Computed values

Within HSE06 on r2SCAN+rVV10 geometries, flat-held layered hexagonal Zn0.67Mg0.33O containing S substituents on 4.17% of anion sites (stress-free, one quasi-random Zn32Mg16O46S2 cell) (remark: this method missed its lab check) is found to have a calculated bandgap (counting any defect levels) of 2.9 eV.
Within r2SCAN+rVV10, Hf0.5Zr0.5O2:Lu (Pca2₁, 6.25% cation-site substitution, 1.56% of O sites vacant for charge balance) (clamped to the polar phase's (111) plane at -2% biaxial strain, in its own lowest orientation, one quasi-random Hf15Zr15Lu2O63 cell) (remark: not checked against measurements) is found to have a calculated bandgap (counting any defect levels) of 3.8 eV.
Within HSE06 on r2SCAN+rVV10 geometries, AlN (wurtzite), Mg content 16.7% and Si content 16.7% of cation sites ((0001) film at -2% biaxial strain, one quasi-random Al32Mg8Si8N48 cell, lowest unconstrained path found for polarization reversal in 48 formula units) is found to have a calculated bandgap (at the transition state) of 3.9 eV.
Within DD-PBE0 on r2SCAN+rVV10 geometries, perovskite-type rubidium niobate [Amm2, #38] (remark: the perovskite cell is probably only metastable; one mode may be slightly unstable) is found to have a calculated bandgap of 3.9 eV.
Within HSE06 on r2SCAN+rVV10 geometries, wurtzite ZnO with Mn on 4.17% of the cation sites (stress-free, one quasi-random Zn46Mn2O48 cell, uniform polarization reversal through the layered hexagonal structure) (remark: a structure has almost no gap, so the k-mesh may be too coarse) is found to have a calculated bandgap (at the transition state) of 1.5 eV.
Within r2SCAN+rVV10, polar orthorhombic (Pca21) Hf0.5Zr0.5O2 with Ba on 6.25% of the cation sites and W on 6.25% of the cation sites (stress-free, one quasi-random Hf14Zr14Ba2W2O64 cell) (remark: not checked against measurements) is found to have a calculated bandgap (counting any defect levels) of 2.8 eV.
Within DFT-PBEsol, polar orthorhombic (Pca21) HfO2 with Sc on 6.25% of the cation sites and compensating vacancies on 1.56% of the O sites (clamped to the polar phase's (111) plane at -2% biaxial strain, in its own lowest orientation, one quasi-random Hf30Sc2O63 cell) (remark: not checked against measurements) is found to have a calculated bandgap (counting any defect levels) of 3.5 eV.
Within HSE06 on r2SCAN+rVV10 geometries, (Mg, Zr) co-doped layered hexagonal AlN with 8.33% Mg and 8.33% Zr on the cation sites, layers held flat (clamped to the wurtzite phase's (0001) plane at -3% biaxial strain, one quasi-random Al40Mg4Zr4N48 cell) (remark: this method missed its lab check) is found to have a calculated bandgap (counting any defect levels) of 3.0 eV.
Within HSE06 on r2SCAN+rVV10 geometries, antipolar orthorhombic (Pbca) ZrO2 with La on 3.12% of the cation sites and Cl on 1.56% of the anion sites (stress-free, one quasi-random Zr31LaO63Cl cell) (remark: not checked against measurements) is found to have a calculated bandgap (counting any defect levels) of 5.3 eV.
Pr-doped antipolar orthorhombic Pbca ZrO2 with 18.8% Pr on the cation sites and 4.69% charge-compensating O vacancies on the O sites (stress-free, one quasi-random Zr26Pr6O61 cell) was studied in HSE06 on r2SCAN+rVV10 geometries (remark: not checked against measurements; 4f levels left out), where its calculated bandgap (counting any defect levels) equals 5.1 eV.
m-phase Hf0.5Zr0.5O2 (P21/c) with a titanium content of 12.5% of all cations (clamped to the polar phase's (111) plane at +2% biaxial strain, in its own lowest orientation, one quasi-random Hf14Zr14Ti4O64 cell) was studied in HSE06 on r2SCAN+rVV10 geometries (remark: not checked against measurements), where its calculated bandgap (counting any defect levels) equals 4.8 eV.
Within HSE06 on r2SCAN+rVV10 geometries, flat-held layered hexagonal Zn0.67Mg0.33O containing Se substituents on 2.08% of anion sites (stress-free, one quasi-random Zn32Mg16O47Se cell) (remark: this method missed its lab check) is found to have a calculated bandgap (counting any defect levels) of 2.9 eV.